a-HfO2/ML-WS2, Hf atom (bonded to 6 O at 2.06 to 2.36 Å; 2.1 Å from the defect's centre; 5.4 Å into the amorphous HfO2 from the interface) at an O vacancy (charge 0; 6.2 Å into the amorphous HfO2 from the interface) in a stack by PBEsol ΔSCF on HSE06+D3(BJ) geometries (remark: atoms' shifts narrowly missed their lab check; one small model of the interface; the frozen core made Hf's shifts 21% too large in test molecules) → E_B − ⟨E_B⟩ for Hf 4f (average taken inside the amorphous HfO2 without the defect) -0.34 eV, ΔE_init(Hf 4f) relative to the mean binding energy inside defect-free a-HfO2 0.14 eV, core-hole relaxation contribution to the Hf 4f chemical shift vs. the defect-free a-HfO2 interior average -0.48 eV
amorphous HfO2 on amorphous In3GaZn2O8, Hf atom (bonded to 6 O at 2.00 to 2.27 Å; 3.1 Å from the defect's centre; 4.4 Å into the amorphous HfO2 from the interface) at an O vacancy (charge +2; 5.5 Å into the amorphous HfO2 from the interface) in a stack by PBEsol ΔSCF on HSE06 geometries (remark: atoms' shifts narrowly missed their lab check; one small model of the interface; includes a wider rearrangement of the stack; atoms move off their sites; the frozen core made Hf's shifts 21% too large in test molecules; not converged with the cell's size) → ΔBE (Hf 4f, same atom, with defect minus without) 0.63 eV, initial-state contribution to the Hf 4f core-level shift relative to the same atom without the defect 0.66 eV
baddeleyite-type hafnia, Ti_Hf–N_O pair, charge -1, on the O site with 4 Hf at 2.14 to 2.25 Å, atom: Hf with 6 O at 2.04 to 2.25 Å and 1 N at 2.16 Å, 2.2 Å from the defect by PBEsol ΔSCF on r2SCAN geometries (remark: such values missed their lab check, which had only other elements; the frozen core may make Hf's shifts 10 to 20% too large) → binding-energy shift of the Hf 4f photoemission peak from its position in the defect-free material -0.55 eV
wurtzite AlN (space group P63mc), Be on Al's site next to Hf on Al's site, charge 0, atom: Hf with 5 N at 2.00 to 2.77 Å, part of the defect by r2SCAN ΔSCF (remark: such values missed their lab check, which had only other elements; the frozen core may make Hf's shifts 10 to 20% too large) → Hf 4f binding energy minus that of hafnium substituting for aluminum in charge state +1 -0.63 eV, initial-state term of ΔE_B(Hf 4f) (reference: Hf on the Al site, defect charge +1) -0.62 eV, final-state component of the Hf 4f CLS (vs. Hf_Al with q = +1) -0.01 eV
all-amorphous HfO2-on-InGaZn4O7 stack, Hf atom (bonded to 5 O at 1.98 to 2.11 Å; 3.2 Å from the defect's centre; 1.0 Å into the amorphous HfO2 from the interface) at an O vacancy with added 2 H (charge +2; 1.4 Å into the amorphous InGaZn4O7 from the interface) in a stack by r2SCAN ΔSCF on HSE06 geometries (remark: atoms' shifts narrowly missed their lab check; one small model of the interface; includes a wider rearrangement of the stack; atoms move off their sites; the frozen core made Hf's shifts 21% too large in test molecules) → E_B − ⟨E_B⟩ for Hf 4f (average taken inside the amorphous HfO2 without the defect) 0.06 eV
monoclinic HfO2(001) between Ti3AlC(001) electrodes, Hf atom (bonded to 1 N at 2.06 Å and 5 O at 2.09 to 2.41 Å; bonded to the added N; 2.9 Å into the monoclinic HfO2(001) from the electrode's outer plane) at N on O's site (1.7 Å into the monoclinic HfO2(001) from the electrode's outer plane) in a stack by LAK ΔSCF on r2SCAN geometries (remark: atoms' shifts narrowly missed their lab check; one small model of the interface; atoms move off their sites; the stack's own moments are left out; without the defect, a final state screened by an electron from the metal, up to 1 eV under the poorly screened one; a final state screened by an electron from the metal, up to 1 eV under the poorly screened one; the frozen core made Hf's shifts 21% too large in test molecules) → ΔBE (Hf 4f, same atom, with defect minus without) -0.60 eV
film of HfO2 on SiO2-covered Si(110), Hf atom (bonded to 6 O at 1.95 to 2.33 Å; 3.3 Å from the defect's centre; 3.3 Å into the amorphous HfO2 from the SiO2/HfO2 interface nearest the channel's lower face) at an O vacancy (charge 0; 4.8 Å into the amorphous HfO2 from the SiO2/HfO2 interface nearest the channel's upper face) in a stack by PBEsol ΔSCF on HSE06 geometries (remark: atoms' shifts narrowly missed their lab check; one small model of the interface; a final state kept from drawing electrons into an empty level; the frozen core made Hf's shifts 21% too large in test molecules) → E_B − ⟨E_B⟩ for Hf 4f (average taken inside the amorphous HfO2 without the defect) -0.04 eV, ΔE_init(Hf 4f) relative to the mean binding energy inside defect-free a-HfO2 0.10 eV, core-hole relaxation contribution to the Hf 4f chemical shift vs. the defect-free a-HfO2 interior average -0.14 eV
bixbyite indium(III) oxide (space group Ia-3), Hf_In–Ga_In pair, charge +1, on the In site with 6 O at 2.18 Å and the In site with 6 O at 2.13 to 2.23 Å, atom: Hf with 6 O at 2.06 to 2.18 Å, part of the defect by PBEsol ΔSCF on r2SCAN geometries (remark: such values missed their lab check, which had only other elements; the frozen core may make Hf's shifts 10 to 20% too large) → Hf 4f binding energy minus that of hafnium substituting for indium in charge state +1 -0.02 eV
alpha-quartz SiO2 (space group P3221), Hf on Si's site next to interstitial Cu, charge +1, atom: Hf with 4 O at 1.90 to 1.98 Å, part of the defect by HSE06 ΔSCF on r2SCAN geometries (remark: such values missed their lab check, which had only other elements; the frozen core may make Hf's shifts 10 to 20% too large) → Hf 4f binding energy minus that of hafnium substituting for silicon in charge state 0 1.19 eV
HfO2 on (001)-oriented Ge, Hf atom (bonded to 7 O at 1.97 to 2.82 Å and 1 Cl at 3.03 Å; bonded to the added Cl; 2.0 Å into the amorphous HfO2 from the interface) at a Ge dangling bond (backed by three Ge) with added Cl (charge 0; 0.2 Å into the amorphous HfO2 from the interface) in a stack by HSE06 ΔSCF (remark: atoms' shifts narrowly missed their lab check; one small model of the interface; includes a wider rearrangement of the stack; the frozen core made Hf's shifts 21% too large in test molecules) → E_B − ⟨E_B⟩ for Hf 4f (average taken inside the amorphous HfO2 without the defect) 0.61 eV
amorphous HfO2 on amorphous InGaZnO4, Hf atom (bonded to 6 O at 1.99 to 2.23 Å; 5.5 Å from the defect's centre; 1.0 Å into the amorphous HfO2 from the interface) at a Ga vacancy with added 2 H (charge -1; 4.0 Å into the amorphous InGaZnO4 from the interface) in a stack by r2SCAN ΔSCF on HSE06 geometries (remark: atoms' shifts narrowly missed their lab check; one small model of the interface; includes a wider rearrangement of the stack; the passivant doesn't stay bonded at the defect; the frozen core made Hf's shifts 21% too large in test molecules) → E_B − ⟨E_B⟩ for Hf 4f (average taken inside the amorphous HfO2 without the defect) -0.32 eV
(001)-oriented monoclinic HfO2 on amorphous SiO2, Hf atom (bonded to 6 O at 1.90 to 2.42 Å; 2.1 Å from the defect's centre; 1.5 Å into the monoclinic HfO2 from the interface) at an O vacancy (charge 0; 3.4 Å into the monoclinic HfO2 from the interface) in a stack by PBEsol ΔSCF on HSE06 geometries (remark: atoms' shifts narrowly missed their lab check; one small model of the interface; the frozen core made Hf's shifts 21% too large in test molecules) → Hf 4f XPS peak shift on the binding-energy scale, measured from the mean position inside the defect-free monoclinic-phase HfO2 -0.84 eV, Hf 4f core-level shift in the initial-state approximation, referenced to the average over interior sites of defect-free m-HfO2 -0.56 eV, final-state binding-energy shift ΔE_final of Hf 4f w.r.t. the interior average of pristine monoclinic-phase HfO2 -0.28 eV